First-principles data

| Formula | Space group | Functional | Mean electron mass [electron masses] |
|---|---|---|---|
| barium strontium zirconium oxide (BaSrZrO4) | #107 | r2SCAN | 0.57 |
| K3TlCl4 | I4/mmm | r2SCAN+rVV10 | 0.63 |
| Cu2C3N3H5I2 | #2 | r2SCAN+rVV10 | 13.00 |
| CaScBO4 | #11 | r2SCAN | 1.40 |